First-principles data

At the WC level, Sc substituting for Zr (site 1 of 2) in Zr2TaNbN4 (space group Pmm2) (25% Sc) shows a density of states N(E) averaged over approximately EF ± 0.4 eV of 0.343 states/eV per atom.